Calculated properties

[Boltzmann equation in PET-MAD (on a structure that the potential relaxed and DFT didn't)] ZnNiF₆ (zinc nickel fluoride) in P312, temperature: 300: orientationally averaged κ_ph at T = 300 K from the BTE with MLIP force constants = 6.40 W/m-K, lattice thermal conductivity along the most conductive direction at 300 K from the Boltzmann transport equation with a machine-learned potential = 8.20 W/m-K, LTC in the most thermally resistive direction at 300 K from the phonon Boltzmann equation with MLIP force constants = 5.60 W/m-K, anisotropy factor κ_lat(max)/κ_lat(min) at T = 300 K from the BTE with MLIP force constants = 1.48, average isotopically pure lattice thermal conductivity at 300 K (BTE, machine-learning potential) = 6.50 W/m-K, MLIP-BTE average phonon linewidth normalized by frequency at 300 K = 2.3 %